Computed values

Compound, Symmetry, Theory, net magnetization [Bohr magnetons per atom]
Cs₂V₅O₁₃, I4mm, r²SCAN, 0.00
Mg₄Te₃Se, Pm3̄m, r²SCAN, 0.00
Bi₂(SeO₄)(TeO₃)₂, C2/c, r²SCAN+rVV10, 0.00
ThCN, C2/m, r²SCAN, 0.00
caesium hydrogen monofluorophosphate, P1̄, r²SCAN, 0.00
4H-zinc(II) sulfide, P6₃mc, r²SCAN, 0.00
Ba₃Al₅, P6₃/mmc, r²SCAN, 0.00
titanium diphosphide, Pnma, r²SCAN, 0.00